First-principles data

formula; symmetry; system; method; computed smallest direct gap [eV]; observed
4H-SiC; P63mc; started as P63mc; TPSS; 3.455; SiC (cubic, F-43m): smallest direct gap = 6.0 eV (300 K)
double perovskite Sr2AlTaO6; Fm-3m; +1% biaxial strain in the (110) plane; HSE06 hybrid DFT; 5.127; -